## SrMg2InSi [I4mm]
r2SCAN results
interband ε2 (3 eV): 14
interband ε2 (5 eV): 5.1

## V4MoSe9S [R3m]
r2SCAN+rVV10 results
theoretical band gap: 0.00 eV